Q: What does the study of doping limits (r2SCAN+rVV10, against HSE06's band edges) give for W2Te2SeS (space group P2_1/c, #14)?
A: The Fermi-level limit for hole doping, measured upward from the top of the valence band is -1.44 eV and the n-type doping limit below the conduction band minimum is -0.86 eV.